DFT results

Task: estimate the DFT-r2SCAN result for orthorhombic BHO<sub>2</sub> in Pna2<sub>1</sub>.
Answer: magnetic moment per atom 0.00 μB/atom

Q: What does HSE06+D3 give for triclinic C<sub>6</sub>H<sub>6</sub>N<sub>4</sub> in P-1?
A: The magnetic moment per atom is 0.00 μB/atom.

Q: What does r²SCAN+rVV10 give for ZrSn(BO3)2 in R-3?
A: The magnetic moment per atom is 0.00 μB/atom.

Task: estimate the DFT-HSE06 result for orthorhombic perovskite CaO<sub>3</sub>Zr.
Answer: magnetic moment per atom 0.00 μB/atom

Task: estimate the optB86b-vdW result for CsTaTe₃ in P6₃/mmc.
Answer: magnetic moment per atom 0.00 μB/atom

Task: estimate the DFT-r2SCAN result for tetragonal Cr<sub>3</sub>GaN in P-4m2.
Answer: magnetic moment per atom 0.00 μB/atom

Task: estimate the DFT-HSE06 result for orthorhombic BiCFO<sub>3</sub> in Pnma.
Answer: magnetic moment per atom 0.00 μB/atom

Task: estimate the DFT-r2SCAN result for monoclinic AlCu<sub>5</sub> in C2/m.
Answer: magnetic moment per atom 0.00 μB/atom